Simulation summary

Task: estimate the DFT-r2SCAN result for the C-H pair (interstitial C and interstitial H) in Ru (P63/mmc) (96-site supercell, 4.26 Å apart, sharing no host neighbours, C beside 6 Ru, H beside 6 Ru).
Answer: relaxation volume difference ΔΩ$_{rel}$ (pair minus sum of isolated defects) 0.0 Å^3, maximum host-atom displacement 0.11 angstrom, q$_{Bader}$(C) -0.84 e, nearest C–Ru separation 2.00 angstrom, q$_{Bader}$(H) -0.20 e and nearest H–Ru separation 1.92 angstrom